crystal	symmetry	system	theory	result
α-Al$_2$O$_3$	-	nearest-neighbor Si$_{Al}$–Cl$_{O}$ pair, charge -1, spin 1/2, about C1 symmetry, nucleus: Al with 5 O at 1.80 to 1.99 Å and 1 Cl at 2.13 Å, 4.49 Å from the atom with the most spin	DD-PBE0 on HSE06 geometries	²⁷Al quadrupolar coupling constant -4.90 MHz; Voronoi atomic spin population ρ 0.009 electrons
wurtzite AlN	P63mc	Hg on Al's site, charge +1, spin 1, about Cs symmetry, nucleus: Al with 4 N at 1.88 to 1.90 Å, 1.9 Å from the atom with the most spin	HSE	²⁷Al quadrupolar coupling constant 4.43 MHz; electric field gradient asymmetry parameter 0.02; Voronoi atomic spin population ρ -0.001 electrons; PAW-sphere s spin population of the atom -0.002 electrons; site-projected net spin of p character (PAW sphere) -0.003 electrons; integrated d spin density inside the atomic PAW sphere 0.003 electrons